Computed values

formula, space group, case, theory, remark, result
Sn3Zn2SeTe4, No. 160, -, DFT-PBEsol, -, average volume per atom 27 Å^3/atom
Hf2ZrFe4Ge4, No. 71, -, DFT-r2SCAN, -, net magnetic moment μ 0.8 Bohr magnetons per atom
In2B3As3Sb2, No. 44, -, DFT-PBEsol, -, density of states N(E) averaged over approximately EF ± 0.2 eV 0.414 states/eV per atom
C18H10Cl2N2O4, No. 14, at p = 6 GPa, PET-OMAD-S+D3(BJ) (machine-learned potential), without LO-TO splitting, highest optical phonon frequency at Γ 3188 cm^-1
Mg3Hg4Se2Te5, R3m, -1.6% uniaxial strain along [0001], DFT-r2SCAN, -, theoretical electronic band gap 0.2 eV
Ba4Mg4AlGa3, I4mm, -1.5% uniaxial strain along [110], DFT-r2SCAN, -, average volume per atom 31 Å^3/atom
Heusler HfNi2Sn, -, -, N12, -, bulk modulus 166 GPa
Cu3ZnAl2, Imma, -1.2% biaxial strain in the (001) plane, DFT-r2SCAN, -, density of states N(E) averaged over approximately EF ± 0.4 eV 0.164 states/eV per atom; energy relative to the unstrained structure 3.756 meV/atom; mean biaxial stress (tension positive) -3.718 GPa